First-principles data

Task: estimate the DFT (LDA) result for CdScCsCl6 (P312) (remark: doubtful: it includes the strain energy of another functional's geometry).
Answer: E_form -2.0 eV per atom

Task: estimate the r2SCAN+SOC result for GaZr2Hf2Si (C2).
Answer: E_form -0.7 eV per atom